Computed values

antiperovskite SnBa$_{3}$O ((110) in-plane biaxial strain of +3.6%) was studied in WC, where its calculated VBM–CBM gap equals 0.00 eV.
Ni$_{5}$PtFeMn (Amm2, No. 38) (+3% uniaxial deformation along [100], cell otherwise fixed) was studied in PBEsol, where its mean density of states in a window of roughly ±0.2 eV centred on E$_{F}$ equals 0.741 states/eV per atom, its spin polarization near E$_{F}$ equals -34.02 %, its maximum spin magnetic moment on a single atom equals 3.348 μ_B, its energy difference ΔE with respect to the unstrained lattice equals 9.078 meV atom⁻¹ and its σ (uniaxial, tension positive) equals 8.349 GPa.
C10H10O4S2 (P-1) (at 6 GPa) was studied in HSE06+D3, where its calculated E$_{g}$^dir equals 3.880 eV and its hole eff. mass (directional harmonic avg.) equals 1.069 m0.
NaGaTe2 (P-4m2) (under biaxial strain of -0.5% in the (001) plane) was studied in AM05, where its calculated E$_{g}$^dir equals 0.459 eV.